Computed values

Q: What does MACE-MPA-0 (machine-learned potential) give for Y4In2O in I4/mmm?
A: The bulk elastic modulus is 58 GPa.